With r2SCAN+rVV10, we obtain for a 2D sheet of GeBiSbSe4 in R3m, No. 160 (2 layers) (remark: doubtful) a WF of 5.89 eV.
Calculations on a P-on-Ge substitution in a sheet of Al2GeI2 (1 in 7) with PBE yield a WF of 4.57 eV.